Simulation summary

Calculations on the Σ37 (610)[001] symmetric tilt grain boundary in CsCl-type RhAl with PBEsol (remark: not checked against measurements) yield a grain boundary energy of 1.291 J/m².
Calculations on interstitial fluorine in amorphous indium zinc oxide (In:Zn = 1:2) (at a site where it rests at charge -1 as a fluoride ion, with F bonded to Zn at 2.19 Å, In at 2.29 Å, Zn at 2.37 Å, In at 2.50 Å, In at 2.56 Å, Fermi level at the conduction band minimum, against ½F2) with DD-PBE0 (remark: a learned potential made the glass; not checked against measurements; one site in one model) yield a formation energy (charge -1) of -3.18 eV.
Calculations on tetragonal (P42/nmc) ZrO2 with Pr on 6.25% of the cation sites and compensating vacancies on 1.56% of the O sites (stress-free, one quasi-random Zr30Pr2O63 cell) with HSE06 (remark: not checked against measurements) yield a mean optical permittivity of 4.67.
With LAK on r²SCAN geometries, we obtain for a Zn atom (bonded to 4 O; 3.30 Å from the defect) at an O vacancy holding one H (charge +1; as H on metal; the missing O was bonded to 2 Ga and 1 Zn; nearest metals Ga at 1.7 Å, Zn at 2.9 Å, Ga at 3.0 Å, Zn at 3.4 Å and Zn at 3.4 Å) in a-GaZnO (Ga:Zn = 1:2) (remark: such values missed their lab check; a learned potential made the glass) a quadrupole coupling C_Q of ⁶⁷Zn of 37.5 MHz.
Calculations on layer-ordered wurtzite AlN with Sc on 33.3% of cation sites, all in every second (0001) cation layer (stress-free Al32Sc16N48 supercell, coherent polarization reversal via the layered hexagonal structure) with HSE06 on r²SCAN+rVV10 geometries yield a calculated band gap (at the transition state) of 3.55 eV.
Calculations on a free-standing (0001) film of 5 cation layers cut from wurtzite (P63mc) GaN (bare) with r²SCAN+rVV10 (remark: not checked against measurements; it may have no barrier to the lower form; only metastable) yield a polar displacement in the film's middle as a share of the bulk's (along the bulk's direction) of 85 %, a polar displacement of the cations relative to the anions in the film's middle (in-plane magnitude) of 0.000 Å and a polar displacement of the cations relative to the anions in the film's middle (toward the positive face) of 0.541 Å.
With ωB97M-V/SMD//B3LYP-D4 with 12 explicit outer waters, we obtain for [Au(NO3)(H2O)3]2+ in water (square planar, singlet, ligand bound by 1 O; ligand, in any protonation state: nitrate) a total intrinsic atomic orbital charge on the outer waters of 0.84 e.
With HSE06 on r²SCAN geometries, we obtain for an O atom (bonded to 2 In and 1 Ga; 3.02 Å from the defect) at an O vacancy holding one H (charge +1; as H on metal; the missing O was bonded to 1 Ga and 3 Zn; nearest metals Ga at 1.8 Å, Zn at 1.9 Å, Zn at 2.9 Å, Zn at 3.1 Å and Ga at 3.3 Å) in InGaZnO4 (amorphous, quench rate = 3 K/ps) (remark: such values missed their lab check; a learned potential made the glass; includes a lasting rearrangement of the glass) a quadrupole coupling C_Q of ¹⁷O of 4.58 MHz.
With r2SCAN, we obtain for the (H_i + F_O) complex in monoclinic zirconium(IV) oxide (#14) (charge 0, on the O site with 3 Zr at 2.05 to 2.16 Å, atom: Zr with 1 H at 2.01 Å, 6 O at 2.10 to 2.26 Å and 1 F at 2.20 Å, 2.0 Å from the defect) a Bader charge of Zr (ground state) of 2.60 e and a change in the Bader charge of Zr (from the perfect crystal) of -0.06 e.
Calculations on B33 HfPt (after r2SCAN structural relaxation, unit cell with a < c < b) with LAK + Boltzmann transport with a constant mean free path (remark: not checked against measurements; the lattice has imaginary phonons at 295 K in one or more functionals) yield a transverse orbital magnetoresistance Δρ/ρ (averaged over three axes, with field times mean free path at 100 T nm) of 1.3 %, a transverse orbital magnetoresistance Δρ/ρ (averaged over three axes, with field times mean free path at 1000 T nm) of 38 %, a longitudinal orbital magnetoresistance Δρ/ρ (averaged over three axes, with field times mean free path at 100 T nm) of 0.66 % and a longitudinal orbital magnetoresistance Δρ/ρ (averaged over three axes, with field times mean free path at 1000 T nm) of 15 %.
Calculations on the fourth transition state in the aqueous cleavage of the Si-N bond of Si(NHSiH3)2(OH)-NHSiH3 (a cluster model of silicon nitride) by water (helped by H2SO4) (3 further explicit waters, etchant at 1 mol/L, its parts already together, associative path; at this point: Si-N breaks) with B3LYP-D4/C-PCM yield a Si-N distance (bond to the leaving group) of 2.556 Å and a magnitude of the imaginary frequency of 125 cm-1.
With harmonic transition-state theory on RPBE//rev-vdW-DF2, we obtain for CH3C* → CH2C* + H* on Rh(111) a log10 of the forward rate constant in s⁻¹ (200 °C) of 2.5, a log10 of the forward rate constant in s⁻¹ (300 °C) of 4.3, a log10 of the forward rate constant in s⁻¹ (400 °C) of 5.5 and a log10 of the backward rate constant in s⁻¹ (300 °C, per site at unit coverages) of 7.5.